{"compound": "Sb atom inserted into amorphous Ta2N", "system": "optimized from starting points in the largest free-volume pockets, avg. over sites", "method": "r2SCAN", "remark": "a learned potential made the glass", "net atomic charge of Sb from Bader analysis, saddle point of the easiest hop [e]": -0.98, "V_Bader(Sb) at the lowest-barrier saddle point [Å^3]": 24.1, "magnetic moment of Sb at the easiest hop's saddle [μ_B]": 0.0, "shortest interatomic distance to Sb at the saddle point of the minimum-barrier jump [Å]": 2.60}
{"compound": "HF-induced Si–O bond rupture in the HSQ model compound SiH3–OSiH3 in aqueous media", "system": "with 3 extra explicit water molecules and 1 M etchant, via an associative route", "method": "ωB97M-V/SMD//B3LYP-D4", "remark": "this method missed its lab check; in ωB97M-V/SMD it lies below a neighboring minimum, so is no barrier from that side", "Gibbs energy change at 25 °C on going from the separated reactants to transition state 1 (Si-F formation accompanied by 2 H transfers) [kJ mol⁻¹]": 50.1, "G(TS2, 2 H transfers) − G(separated reactants) at 25 °C [kJ mol⁻¹]": 47.9}
{"compound": "Si in bcc Mo (at the Σ13 (431)[-111] STGB)", "system": "replacing Mo, 3.95 solute atoms per nm²", "method": "r2SCAN", "closest Si-Mo approach [Å]": 2.43, "shortest Si-Si contact [Å]": 2.73, "Bader charge on the silicon solute [e]": -0.53, "expansion normal to the boundary relative to the clean boundary [Å]": -0.17}
{"compound": "gas-phase oxidative addition RhCp + SiH2Cl2 → Rh(SiH2Cl)CpCl", "method": "ωB97X-D3(BJ)", "Si–Cl distance in the product (broken bond) [Å]": 2.92, "residual Si···Cl Mayer bond order in the product after cleavage of that bond": 0.11, "new Rh–Si bond length in the product [Å]": 2.31, "BO_Mayer(Rh–Si) of the new bond in the product": 0.90, "new Rh–Cl bond length in the product [Å]": 2.26, "BO_Mayer(Rh–Cl) of the new bond in the product": 0.84}
{"compound": "a-InGaZnO4 at a low density of 5.24 g/cm³", "system": "O atom (bonded to 1 Ga and 3 Zn at 1.88 to 2.04 Å), defect-free, melt-quenched sample 1", "method": "r2SCAN with semicore states", "remark": "such values missed their lab check; a learned potential made the glass; the sign means little, as η is near 1", "¹⁷O NMR quadrupolar coupling parameter C_Q [MHz]": 1.92}
{"compound": "clean Co(0001) surface", "system": "O atom (in Cl3MoO; bonded to Mo, and to 3 Co of the surface) of the adsorbed product of the step MoOCl4 → MoOCl3* + Cl*, surface concentration Γ = 1.19 nm⁻²", "method": "r2SCAN ΔSCF on r2SCAN+rVV10 geometries", "remark": "not checked against measurements; the product may have lower forms", "O 1s BE shift (after adding the work function of the surface without adsorbates, reference: O attached to Mo in MoOCl4 vapor) [eV]": -3.94, "initial-state part of BE(O 1s) + Φ(adsorbate-free surface) − BE(1s of Mo-bonded O in MoOCl4 gas) [eV]": -1.36, "final-state relaxation contribution to the O 1s chemical shift from oxygen bonded to molybdenum in the free MoOCl4 molecule, vacuum-referenced by adding the adsorbate-free surface's work function [eV]": -2.58}
{"compound": "bare, unpassivated (100) TiN", "system": "surface Ti atom (bonded to 5 N, and to C of the adsorbate; level with the adsorbate-free surface's top heavy atom) beside the adsorbed product of the step Ru(dmbd)(CO)3 → Ru(dmbd)(CO)2* + CO* (dmbd = 2,3-dimethylbutadiene), surface concentration Γ = 0.86 nm⁻²", "method": "PBEsol ΔSCF on r2SCAN+rVV10 geometries", "remark": "its lab check passed, but had no case like this; its calibration, in a metal, may not carry over; the product may have lower forms", "Fermi-referenced Ti 2p3/2 XPS binding energy calibrated to a single measured peak [eV]": 454.72}
{"compound": "gaseous 2,4-dimethyl-1,3-pentadiene (Hdmpd)", "system": "C atom (bonded to 3 C; the lower in binding energy of 2 such), isolated molecule", "method": "r2SCAN ΔSCF on r2SCAN+rVV10 geometries", "C 1s photoelectron peak position on a vacuum-referenced binding-energy scale calibrated with one experimental line [eV]": 290.22, "C 1s core-level shift with respect to C bound to 4 H atoms in gaseous CH4 [eV]": -0.62, "initial-state contribution to the carbon 1s chemical shift from carbon with 4 bonded hydrogen neighbours in CH4 vapour [eV]": 0.93, "final-state relaxation contribution to the C 1s chemical shift from carbon bonded to 4 hydrogen atoms in the free CH4 molecule [eV]": -1.55}
{"compound": "β-Si3N4", "system": "Sn_Si, charge state -2, off-site Sn (interstitial–vacancy-like), free-carrier scattering neglected, defect concentration 1×10²⁰ cm⁻³, directionally averaged", "method": "r2SCAN + T-matrix and Boltzmann transport", "remark": "this method missed its lab check on dopants that give free carriers; the defect's scattering is probably a little low; this method makes the pure crystal's conductivity far too high", "200 K lattice thermal conductivity [W/mK]": 83.4, "400 K lattice thermal conductivity [W/mK]": 52.4, "600 K lattice thermal conductivity [W/mK]": 40.0}
{"compound": "B1 MgO", "system": "Cr_Mg, q = +1, 3 unpaired spins", "method": "PBEsol", "isotropic on-site force constant of Cr [eV/Å²]": 21.6}
{"compound": "a single Mo adatom on Ag(111)", "method": "r2SCAN+rVV10", "dTS(ad–Ag), shortest, lowest-barrier hop [Å]": 2.76, "Δz from the clean surface's topmost atom, at the saddle point of the hop with the lowest activation energy [Å]": 2.21, "Bader charge at the saddle point for the most favorable hop [e]": 0.37, "unsigned Hirshfeld spin moment of the adatom in the transition state for the easiest hop [μ_B]": 4.67}
{"compound": "Ir", "space_group": "Fm-3m", "system": "under a constant hydrostatic pressure of 8 GPa, in tension along [111], other stresses relaxed, stress and strain counted from the hydrostatic state", "method": "r2SCAN", "volume strain εV in tension at ε = 1% [%]": 0.6, "volume strain εV in tension at ε = 2.5% [%]": 1.5, "volume strain εV in tension at ε = 5% [%]": 3.1, "volume strain εV in tension at ε = 7.5% [%]": 4.8}
{"compound": "gas-phase dissociation Al(EtCp)Me → AlMe + EtCp", "method": "PBE0-D3(BJ)//ωB97X-D3(BJ)", "remark": "not checked against measurements", "bond dissociation energy (BDE) at 0 K [eV]": 2.08}
{"compound": "gas-phase dissociation Pt(CO)2(NCMe)⁺ → Pt(CO)2⁺ + MeCN", "system": "NCMe: acetonitrile", "method": "ωB97M-V//ωB97X-D3(BJ)", "remark": "not checked against measurements; far from the other functionals", "dissociation energy at 0 K [eV]": 1.97}
{"compound": "benzaldehyde adsorbed on amorphous SiO2 with 4.1 Si-CH3 per nm²", "system": "coverage 0.69 per nm², reacted: C8H9O (with CH3 from the surface, on Si)", "method": "ωB97M-V//r2SCAN+rVV10", "remark": "not checked against measurements; one small patch, and a learned potential made the glass; other products may be lower", "reactive adsorption energy E_ads vs. gas-phase adsorbate (more negative = stronger binding) [eV]": -2.00}
{"compound": "clean Rh(111) surface", "system": "surface Rh atom (bonded to 9 Rh, and to S of the adsorbate; 0.1 Å above the adsorbate-free surface's top heavy atom; one of 3 alike) beside adsorbed atomic S, surface concentration Γ = 1.01 nm⁻²", "method": "r2SCAN ΔSCF on r2SCAN+rVV10 geometries", "Fermi-referenced Rh 3d5/2 XPS binding energy calibrated to a single measured peak [eV]": 307.08, "XPS chemical shift of Rh 3d5/2 from the substrate component [eV]": -0.14, "Rh 3d5/2 BE shift from the substrate line (initial-state part only) [eV]": -0.28, "final-state relaxation term in BE(Rh 3d5/2) − BE(substrate Rh 3d5/2) [eV]": 0.14}
{"compound": "gaseous Zr(NH2)⁺", "system": "triplet, cation of: amidozirconium", "method": "ωB97M-V//ωB97X-D3(BJ)", "remark": "the singlet is spin-contaminated, so the true gap is probably about twice this", "triplet-to-singlet electronic energy change [eV]": 0.21}
{"compound": "Ta", "space_group": "Im-3m", "system": "free-standing 2.98 nm thick (100) film, 18 atomic layers, 300 K, current along [011]", "method": "PBEsol + non-self-consistent spin-orbit coupling on rescaled r2SCAN geometries", "remark": "not checked against measurements", "ballistic electrical conductance per unit transverse length [G₀/nm]": 49.9, "ballistic electrical conductance divided by cross-section area [×10¹⁵ S/m²]": 1.31, "conductance per unit cross section relative to bulk in the ballistic limit": 0.725, "relative conductivity σ/σ_bulk (constant-τ approximation, same τ for both)": 0.633}
{"compound": "hydroxylated (-111) surface of monoclinic HfO2 with 2.3 terminal OH/nm² and 2.3 bridging OH/nm²", "system": "band of the Hf-O stretch of O bonded to two Hf (mixed with the skeletal bend at Hf bonded to two Cl and two O; one mode per cell) at the reacting site after the step O-H* + O-HfCl3* → (O)2HfCl2* + HCl (earlier: HfCl4 binds at O-H and loses Cl as HCl), cell covering 1.3 square nanometres", "method": "PBEsol", "remark": "not checked against measurements; the product may have lower forms; less sure, as it couples to atoms that were held", "absolute IR intensity A per cell (E-field perpendicular to the surface) [km/mol]": 19}
{"compound": "(CH3)3CNH2(ads) → CH3C(CH2)(CH3)NH2(ads) + H(ads) on the Ru(0001) surface", "method": "optB88-vdW//rev-vdW-DF2", "remark": "not checked against measurements", "surface reaction energy ΔE, each adsorbate in its own cell [eV]": -0.15}
{"compound": "clean silicon (100) with p(2×2) buckled dimers versus amorphous SiO2 with OH groups at a density of 4.1 nm⁻²", "system": "initial uptake of methylsilane with no inhibitor, at 10 Pa precursor", "method": "transition-state theory on HSE06-D3(BJ)//r2SCAN+rVV10 (no better than guessing on published processes)", "remark": "r2SCAN+rVV10 missed its lab check on sticking probabilities; first steps on ideal surfaces, not a film's selectivity; one patch of a glass that a learned potential made; the limits are for a further step that takes 1 s or no time; the slab has a lower form; this approach missed its lab check on selectivity; uptake on bare Si may be too low", "decadic logarithm of the rate of uptake on adsorbate-free Si normalised to that on SiO2 (lower bound, 600 °C)": 7.3, "log10 uptake rate ratio (bare Si/SiO2, 600 °C, upper bound)": 8.4}
{"compound": "splitting of chemisorbed CH2NH into adsorbed CH2N and a hydrogen adatom on Al-terminated Al3Ti(110)", "method": "harmonic transition-state theory on rev-vdW-DF2", "remark": "this method missed its lab check on barriers", "log10 of the forward rate coefficient in s⁻¹ at 200 °C": 7.0, "log10 of the forward rate coefficient in s⁻¹ at 300 °C": 8.1, "log10 of the forward rate coefficient in s⁻¹ at 400 °C": 8.9, "log10 of the site-normalized backward rate constant in s⁻¹ at unit coverages, 300 °C": 3.0, "log₁₀ of the surface reaction probability per collision from the gas phase at 300 °C": 0.0}
{"compound": "2×1-reconstructed Si(100) with both atoms of each dimer terminated by one H apiece", "system": "dimethylbis(methylcyclopentadienyl)hafnium adsorbed, cell footprint 1.18 nm²", "method": "transition-state theory on HSE06-D3(BJ)//r2SCAN+rVV10", "remark": "not checked against measurements; crowded by its periodic images", "Arrhenius activation energy of molecular desorption at 250 °C [eV]": 0.65, "common logarithm of k_des in s⁻¹ for the molecularly adsorbed species leaving intact at 150 °C": 9.7, "common logarithm of k_des in s⁻¹ for the molecularly adsorbed species leaving intact at 250 °C": 11.2, "common logarithm of k_des in s⁻¹ for the molecularly adsorbed species leaving intact at 350 °C": 12.2, "common logarithm of k_des in s⁻¹ for the molecularly adsorbed species leaving intact at 450 °C": 12.9}
{"compound": "cubic BP", "system": "zinc incorporated on the boron sublattice", "method": "HSE06", "remark": "not checked against measurements", "(0/-1) defect level above the top of the valence band [eV]": 0.46, "(0/-1) defect level below the bottom of the conduction band [eV]": 1.50}